Simulation summary

r2SCAN+rVV10 gives the band of the O-H stretch of hydrogen-bonded OH bonded to Si (mixed with the antisymmetric C-H stretch of CH3 bonded to N; C-H stretch of CH3 bonded to N; the lower in wavenumber of 2 such; one mode per cell) at the reacting site after the step O-H* + Mo(NMe2)4 → O-Mo(NMe2)3* + HNMe2 on (101) surface of α-cristobalite SiO2 with 4.9 Q³ silanols/nm² (1.6 nm² per periodic cell) (remark: the product may have lower forms) an average interatomic distance in the bonds that stretch of 0.999 Å, a Cartesian interatomic force constant along the bond of 32.6 eV/Å², a contribution of the assigned motion to the band of 60 % and a HB length (H...N) of 1.76 Å.